First-principles data

Formula & Space group & System & Theory & Remark & Result \\
\hline
hexagonal CsRbLa$_2$O$_4$ & No. 187 & - & DD-RSH-CAM & - & calculated E$_g$ (direct) 5.722 eV \\
trigonal CdMgSSe & No. 156 & - & DD-RSH-CAM & - & calculated E$_g$ (direct) 3.458 eV \\
tetragonal Sr$_2$OPo & No. 129 & - & PET-MAD-S 1.6 (machine-learned potential) & - & cell volume per atom 27.8 A^3/atom \\
RbCaCO3F & P-6m2 & - & DFT-HSE06 & - & calculated E$_g$ (direct) 6.138 eV \\
tetragonal Sc$_3$Ti$_3$Ru$_2$Al$_4$ & No. 139 & - & SevenNet-0 (machine-learned potential) & - & bulk modulus K 107 GPa \\
Cu2SiS3 & Cmc21 & -1% uniaxial strain along [100] & DFT-r2SCAN & - & lowest zone-centre optic mode frequency (negative when imaginary) 69.71 1/cm; average electronic part of the relative permittivity 7.839; orientationally averaged refractive index in the long-wavelength limit 2.800 \\
monoclinic InGaB$_2$P$_3$Sb & No. 8 & fixed InGaB$_2$As$_3$Sb cell & DFT-PBEsol & - & lowest zone-centre optic mode frequency (negative when imaginary) 52.22 1/cm \\
monoclinic Na$_2$YBiTeSe$_3$ & No. 6 & - & DFT-PBEsol & doubtful & electron band mass 0.21 mₑ \\